First-principles data

| formula | system | theory | remark | segregation energy per Ce atom from the film center, negative if favored [eV per Ce] |
|---|---|---|---|---|
| substrate-free Hf0.5Zr0.5O2 film 6 cation layers thick, cut parallel to the (101) plane of the tetragonal P42/nmc crystal | indexed on a 3.6 × 3.6 × 5.2 Å cell, Hf and Zr in alternate planes, bare, doped with 1 Ce for Hf per 45 Å² cell, dopants in the second cation layer | PBEsol on r2SCAN+rVV10 geometries | the same calculation in r2SCAN+rVV10 missed its lab check | 0.020 |